| compound | system | method | remark | result |
|---|---|---|---|---|
| conversion of adsorbed cyclo[CCCH2CCHCHCHCH] into adsorbed CH2CCHCHCHCHCC on the Si-terminated (011) face of PtSi (axis order b < a < c) | - | harmonic transition-state theory on r2SCAN+rVV10//rev-vdW-DF2 | the same calculation in rev-vdW-DF2 missed its lab check on barriers | log10(kf/s⁻¹) at 200 °C 8.5; log10(kf/s⁻¹) at 300 °C 9.5; log10(kf/s⁻¹) at 400 °C 10.3; 300 °C reverse rate constant, log10(k/s⁻¹) 3.6 |
| reaction RhCp(CO)2* → Rh(cyclo[CCHCHCHCH])(CO)2* + H* on Rh(111) precovered with 5.1 H per nm² | lateral cell area: 1.57 nm² | harmonic transition-state theory on RPBE//rev-vdW-DF2 | may be too fast, as any rise to the separated fragments isn't counted | log10(kf/s⁻¹) at 200 °C 1.2; log10(kf/s⁻¹) at 300 °C 3.1; log10(kf/s⁻¹) at 400 °C 4.5; log10 of the probability of reaction per impinging gas molecule at 300 °C, provided the layer does not block it -3.9 |
| reaction Al(CH3CH(CH2)CH3)2(CH3)* → Al(CH3CH(CH2)CH3)2* + CH3* on Al-terminated Al3Ta(110) | - | harmonic transition-state theory on r2SCAN+rVV10//rev-vdW-DF2 | the same calculation in rev-vdW-DF2 missed its lab check on barriers; a bond is so stretched that an adsorbate may be little more than its pieces | log10(kf/s⁻¹) at 200 °C 7.9; log10(kf/s⁻¹) at 300 °C 8.8; log10(kf/s⁻¹) at 400 °C 9.4 |
| the reaction NH3* → NH2* + H* on Ir(111) precovered with 1.9 (EtCp) per nm² | 1.61 nm² cell | harmonic transition-state theory on optB88-vdW//rev-vdW-DF2 | the same calculation in rev-vdW-DF2 missed its lab check on clean surfaces' barriers | log10(kf/s⁻¹) at 200 °C 1.1; log10(kf/s⁻¹) at 300 °C 3.1; log10(kf/s⁻¹) at 400 °C 4.5; log10 of the reverse rate constant in s⁻¹ at 300 °C, per site at unit coverages 6.8 |
| dissociation step Mo(C6H6)(NH3)(ad) → Mo(NH3)(ad) + C6H6(ad) on β-Mo2N(001) with mixed Mo/N termination | - | harmonic transition-state theory on rev-vdW-DF2 | this method missed its lab check on barriers; close to its periodic image, so may depend on the cell's size | log10(kf/s⁻¹) at 200 °C 5.0; log10(kf/s⁻¹) at 300 °C 6.5; log10(kf/s⁻¹) at 400 °C 7.6 |
| surface reaction CH3C(O)O(ads) + O(ads) → CH2C(O)O(ads) + OH(ads) on Ru(10-15) | - | harmonic transition-state theory on RPBE//rev-vdW-DF2 | the barrier may be too low, as DFT didn't follow the whole path | log10(kf/s⁻¹) at 200 °C, per site at unit coverages -11.0; log10(kf/s⁻¹) at 300 °C, per site at unit coverages -7.0; log10(kf/s⁻¹) at 400 °C, per site at unit coverages -4.3; log10 of the reverse rate constant in s⁻¹ at 300 °C, per site at unit coverages 2.2 |
| the reaction CoCl2* + H* → CoCl* + HCl* on Co/Si-terminated CoSi(100) | - | harmonic transition-state theory on rev-vdW-DF2 | this method missed its lab check on barriers | log10(kf/s⁻¹) at 200 °C, per site at unit coverages -3.6; log10(kf/s⁻¹) at 300 °C, per site at unit coverages -0.5; log10(kf/s⁻¹) at 400 °C, per site at unit coverages 1.7; log10 of the reverse rate constant in s⁻¹ at 300 °C, per site at unit coverages 10.5 |
| CHCHC(CHC)CHC* → CCHC(CHC)CHC* + H* on Ni(111) | - | harmonic transition-state theory on optB88-vdW//rev-vdW-DF2 | the same calculation in rev-vdW-DF2 missed its lab check on barriers | log10(kf/s⁻¹) at 200 °C 7.4; log10(kf/s⁻¹) at 300 °C 8.5; log10(kf/s⁻¹) at 400 °C 9.2; log10 of the reverse rate constant in s⁻¹ at 300 °C, per site at unit coverages 7.9 |
| (CH3)3CN* → CH3C(CH2)(CH3)N* + H* on Mo(321) | - | harmonic transition-state theory on r2SCAN+rVV10//rev-vdW-DF2 | the same calculation in rev-vdW-DF2 missed its lab check on barriers | log10(kf/s⁻¹) at 200 °C 4.3; log10(kf/s⁻¹) at 300 °C 5.6; log10(kf/s⁻¹) at 400 °C 6.6; log10 of the reverse rate constant in s⁻¹ at 300 °C, per site at unit coverages -1.6 |
| COOH* → CO2* + H* on W(110) | - | harmonic transition-state theory on optB88-vdW//rev-vdW-DF2 | the same calculation in rev-vdW-DF2 missed its lab check on barriers | log10(kf/s⁻¹) at 200 °C 6.5; log10(kf/s⁻¹) at 300 °C 7.5; log10(kf/s⁻¹) at 400 °C 8.3; log10 of the reverse rate constant in s⁻¹ at 300 °C, per site at unit coverages -0.4 |
| reaction Sc(N(CH3)2)* → Sc(CH3NCH2)* + H* on Al/Sc-terminated Al3Sc(111) | - | harmonic transition-state theory on optB88-vdW//rev-vdW-DF2 | the same calculation in rev-vdW-DF2 missed its lab check on barriers | log10(kf/s⁻¹) at 200 °C 4.6; log10(kf/s⁻¹) at 300 °C 6.1; log10(kf/s⁻¹) at 400 °C 7.1; log10 of the reverse rate constant in s⁻¹ at 300 °C, per site at unit coverages 5.0 |
| I atom transfer from adsorbed SiI2 to the Si-terminated (112) surface of tetragonal WSi2, leaving SiI* | - | harmonic transition-state theory on r2SCAN+rVV10//rev-vdW-DF2 | the same calculation in rev-vdW-DF2 missed its lab check on barriers; a pose with a barely broken bond is lower; the saddle is mainly another motion than the bond's breaking | log10(kf/s⁻¹) at 200 °C 11.2; log10(kf/s⁻¹) at 300 °C 11.4; log10(kf/s⁻¹) at 400 °C 11.5 |
| breakup of the adsorbed titanium complex Ti(cyclo[CCHCHCHCH])Cl3 into surface-bound TiCl3 and cyclo[CCHCHCHCH] fragments on TiN(100) terminated by nitrogen and titanium | - | harmonic transition-state theory on RPBE//rev-vdW-DF2 | close to its periodic image, so may depend on the cell's size | log10(kf/s⁻¹) at 200 °C -7.6; log10(kf/s⁻¹) at 300 °C -4.0; log10(kf/s⁻¹) at 400 °C -1.5; log10 of the reverse rate constant in s⁻¹ at 300 °C, per site at unit coverages 6.8 |
| reaction Ni(acac)* → Ni* + acac* on Al/Ni-terminated NiAl(110) precovered with 6.4 O per nm² | 0.94 nm² cell, acac: acetylacetonate | harmonic transition-state theory on RPBE//rev-vdW-DF2 | the surface itself rearranges; the saddle has no imaginary mode on a rigid slab; the search may have missed a lower arrangement of the layer | log10(kf/s⁻¹) at 200 °C -0.6; log10(kf/s⁻¹) at 300 °C 1.6; log10(kf/s⁻¹) at 400 °C 3.2 |
| SiBrN(CH3)2* dissociation to SiN(CH3)2* + Br* over the hexagonal MoSi2(10-11) surface with Si termination | - | harmonic transition-state theory on RPBE//rev-vdW-DF2 | - | log10(kf/s⁻¹) at 200 °C 9.3; log10(kf/s⁻¹) at 300 °C 10.0; log10(kf/s⁻¹) at 400 °C 10.4 |
| reaction Al(EtCp)Cl2* → Al(EtCp)Cl* + Cl* on Al/Ir-terminated IrAl(110) | - | harmonic transition-state theory on optB88-vdW//rev-vdW-DF2 | the same calculation in rev-vdW-DF2 missed its lab check on barriers | log10(kf/s⁻¹) at 200 °C 8.2; log10(kf/s⁻¹) at 300 °C 9.0; log10(kf/s⁻¹) at 400 °C 9.6; log10 of the reverse rate constant in s⁻¹ at 300 °C, per site at unit coverages 9.0; log₁₀ of the surface reaction probability per collision from the gas phase at 300 °C 0.0 |